Computed values

According to r2SCAN, the (11-20) surface of K3(CO3)F (R-3c) (ending in 2 K over O) has a change in distance of the outermost K atoms from the slab midplane on relaxation of -0.21 Å.
At the r2SCAN level, orthorhombic RhVO4(001) surface (Cmcm) (terminated by half a layer of Rh, with O beneath) shows a change in distance of the outermost Rh atoms from the slab midplane on relaxation of -0.28 Å.
At the r2SCAN level, tetragonal Ag2FeSnS4(001) surface (I-42m) (terminated by half a layer of Ag, with 2 S, pattern: 2 of 2 that end so beneath) shows a change in distance of the outermost Ag atoms from the slab midplane on relaxation of -1.18 Å.
At the r2SCAN level, the (01-12) surface of Sc2O3 (R-3c) (ending in O over Sc) shows a change in distance of the outermost O atoms from the slab midplane on relaxation of -0.09 Å.
According to r2SCAN, monoclinic ScV3O9(10-1) surface (C2/c) (terminated by half a layer of O, with VO, O and O beneath) has a change in distance of the outermost O atoms from the slab midplane on relaxation of 0.82 Å.
According to r2SCAN, cubic BiNiSe(110) surface (P213) (terminated by half a layer of Se, with Ni beneath) has a change in distance of the outermost Se atoms from the slab midplane on relaxation of -0.18 Å.
At the r2SCAN+U level, columbite-type NiV2O6(110) surface (VO-terminated, with O beneath) shows a change in distance of the outermost V atoms from the slab midplane on relaxation of -0.87 Å and a change in distance of the outermost O atoms from the slab midplane on relaxation of 0.06 Å.
According to r2SCAN, orthorhombic BaIrIn4(001) surface (Pmma) (Ba-terminated, with 2 In beneath) has a change in distance of the outermost Ba atoms from the slab midplane on relaxation of -0.06 Å.
According to r2SCAN, orthorhombic Y6GaAl2(011) surface (Immm) (terminated by half a layer of Ga, with YAl beneath) has a change in distance of the outermost Ga atoms from the slab midplane on relaxation of -0.70 Å.
At the r2SCAN level, monoclinic MgIn2F4(110) surface (C2/c) (In-terminated, with F beneath) shows a change in distance of the outermost In atoms from the slab midplane on relaxation of -0.11 Å.
According to r2SCAN+rVV10, orthorhombic GeTaS3(001) surface (Pnma) (terminated by S (out of TaS2), with Ge, S, TaS (out of TaS2) and TaS2 beneath) has a change in distance of the outermost S atoms from the slab midplane on relaxation of 0.12 Å.
At the r2SCAN level, orthorhombic Li2BaSi(010) surface (Pmmn) (Li-terminated, with BaSi beneath) shows a change in distance of the outermost Li atoms from the slab midplane on relaxation of -0.08 Å.
According to r2SCAN+rVV10, orthorhombic Li4Ba3Bi4(011) surface (Immm) (LiBa-terminated, with Bi beneath) has a change in distance of the outermost Li atoms from the slab midplane on relaxation of -0.26 Å and a change in distance of the outermost Ba atoms from the slab midplane on relaxation of -0.01 Å.
At the r2SCAN+rVV10 level, orthorhombic Tl3PS4(010) surface (Pnma) (Tl-terminated, with S beneath) shows a change in distance of the outermost Tl atoms from the slab midplane on relaxation of -0.08 Å.
According to r2SCAN, orthorhombic perovskite GdGaO3(110) surface (O-terminated, with half a layer of O and Gd beneath) has a change in distance of the outermost O atoms from the slab midplane on relaxation of -0.08 Å.
According to r2SCAN+U, the (100) facet of orthorhombic NiFeO(PO4) (Pnma) (O-terminated, with FeO2P beneath) has a change in distance of the outermost O atoms from the slab midplane on relaxation of 0.20 Å.
According to r2SCAN, the (11-1) surface of DyTaO4 (P2/c) (ending in O over 2 O) has a change in distance of the outermost O atoms from the slab midplane on relaxation of 0.09 Å.
According to r2SCAN, CrB-type NbB(001) surface (Cmcm) (NbB-terminated, with NbB beneath) has a change in distance of the outermost Nb atoms from the slab midplane on relaxation of -0.07 Å and a change in distance of the outermost B atoms from the slab midplane on relaxation of -0.13 Å.
According to r2SCAN, the (100) surface of CaY2S4 (Pnma) (ending in half a plane of S over half a plane of S, Y, Ca, Y, S, S, S, S, Y, Ca, Y and 2 S) has a change in distance of the outermost S atoms from the slab midplane on relaxation of -0.53 Å.
According to r2SCAN, the (100) surface of FeCoSn4 (I422) (ending in 2 Sn over FeCo) has a change in distance of the outermost Sn atoms from the slab midplane on relaxation of 0.06 Å.
According to r2SCAN+U, triclinic Na4FeO4(1-12) surface (P-1) (terminated by O (out of Na4O4), with Na (out of Na2FeO2), NaFeO2 (out of Na2FeO2), Na4O3 (out of Na4O4) and Na2FeO2 beneath) has a change in distance of the outermost O atoms from the slab midplane on relaxation of -0.18 Å.
According to r2SCAN+U, tetragonal FeIn(AsO4)2(100) surface (I-4m2) (terminated by 2 O, with FeInAs2O4 beneath) has a change in distance of the outermost O atoms from the slab midplane on relaxation of -0.01 Å.
According to r2SCAN+rVV10, monoclinic AgCoTe4(100) surface (C2/m) (Te-terminated, with Te and AgCo beneath) has a change in distance of the outermost Te atoms from the slab midplane on relaxation of -0.02 Å.
At the r2SCAN level, trigonal NaCaAlF6(10-10) surface (P321) (F-terminated, with F, F and Ca beneath) shows a change in distance of the outermost F atoms from the slab midplane on relaxation of -0.07 Å.
According to r2SCAN, cubic CeSn3(110) surface (Pm-3m) (terminated by half a layer of CeSn, with 2 Sn beneath) has a change in distance of the outermost Ce atoms from the slab midplane on relaxation of -0.31 Å and a change in distance of the outermost Sn atoms from the slab midplane on relaxation of -0.20 Å.
According to r2SCAN+rVV10, monoclinic Na3YBr6(10-1) surface (P21/c) (Br-terminated, with Br, Br and Na beneath) has a change in distance of the outermost Br atoms from the slab midplane on relaxation of 0.20 Å.
At the r2SCAN level, B2 TmTl(100) surface (terminated by half a layer of Tm, with Tl beneath) shows a change in distance of the outermost Tm atoms from the slab midplane on relaxation of -0.38 Å.
At the r2SCAN level, cubic Tm2O3(111) surface (terminated by 3 O, with 3 O and 3 O beneath) shows a change in distance of the outermost O atoms from the slab midplane on relaxation of -0.07 Å.
According to r2SCAN, orthorhombic Sc3HfCo4(011) surface (Pmmm) (terminated by half a layer of ScCo, with ScCo and HfCo beneath) has a change in distance of the outermost Sc atoms from the slab midplane on relaxation of -0.21 Å and a change in distance of the outermost Co atoms from the slab midplane on relaxation of -0.29 Å.
According to r2SCAN, tetragonal Cu2FeSnS4(110) surface (P-42m) (terminated by half a layer of Cu, with S beneath) has a change in distance of the outermost Cu atoms from the slab midplane on relaxation of -1.21 Å.
At the r2SCAN level, Chevrel-phase SmMo6S8(01-12) surface (terminated by half a layer of S, with Mo beneath) shows a change in distance of the outermost S atoms from the slab midplane on relaxation of 0.07 Å.
At the r2SCAN level, orthorhombic Rb2RuO4(101) surface (Pnma) (terminated by half a layer of O, with half a layer of O and RuO2 beneath) shows a change in distance of the outermost O atoms from the slab midplane on relaxation of -0.26 Å.